Simulation summary

compound & system & functional & remark & quadrupole coupling C_Q of ¹⁷O [MHz] \\
\hline
non-crystalline In–Ga–Zn oxide with [In]:[Ga]:[Zn] = 2:1:3 & O atom (bonded to 2 In and 2 Zn; 3.61 Å from the defect) at interstitial H (charge -1; as a hydroxyl; nearest metals Zn at 2.3 Å, In at 2.5 Å, Zn at 2.6 Å, In at 2.8 Å and In at 2.8 Å) & LAK on r²SCAN geometries & such values missed their lab check; a learned potential made the glass; it may ionize in a larger cell; metals trap two of the electrons, and in HSE06 such forms are almost never as stable as charge +1 & 2.30 \\
amorphous ternary oxide containing gallium and zinc in a mole ratio of 1 to 2 & O atom (bonded to 4 Zn; to 5 Zn without the defect; 2.89 Å from the defect) at an O vacancy (charge +2; the missing O was bonded to 1 Ga and 3 Zn; nearest metals Ga at 2.1 Å, Zn at 2.4 Å, Zn at 2.4 Å, Zn at 2.6 Å and Zn at 3.3 Å) & LAK on r²SCAN geometries & such values missed their lab check; a learned potential made the glass; includes a lasting rearrangement of the glass & 2.24 \\